Simulation summary

- supported 3-atom Al cluster on hydroxylated m-HfO2(-111) bearing 2.3 terminal and 2.3 bridging OH groups per square nanometre, lowest-energy isomer identified, without surface reaction: DFT-PBEsol (remark: the same calculation in r2SCAN+rVV10 missed its lab check; rests on an intact structure that is metastable against reacting with the surface) binding energy per atom against isolated adatoms (positive if bound) 0.26 eV, energy to detach one atom as an isolated adatom 0.63 eV, energy per atom relative to the bulk metal 1.24 eV, binding energy per atom against free atoms (positive if bound) 2.57 eV